First-principles data

DFT-LDA predicts that ordered CsK0.5Rb0.5S3 [Cm] (remark: doubtful: it includes the strain energy of another functional's geometry) has a formation energy of -0.95 eV per atom.

RPA@r2SCAN gives CaLaIn4 [F-43m] a formation energy of -0.42 eV per atom.

r2SCAN meta-GGA predicts that Ti5Mo4Ir [P4/mmm] has a formation energy of -0.26 eV per atom.

DFT (PBEsol) gives Au2AsBi [I-42d] a formation energy of 0.13 eV per atom.

DFT (PBEsol) gives Sc4NiIn3 [P4/mmm] (ferromagnetic order) a formation energy of -0.52 eV per atom.

r2SCAN meta-GGA gives ordered TiTe0.5Se0.5 [P-6m2] a formation energy of -0.93 eV per atom.

MS-B86bl predicts that V2FeC2 [Cmc21] (remark: doubtful: it includes the strain energy of another functional's geometry) has a formation energy of -0.23 eV per atom.

vdW-DF-cx predicts that CaPtP [Pmc21] (remark: doubtful: it includes the strain energy of another functional's geometry) has a formation energy of -1.15 eV per atom.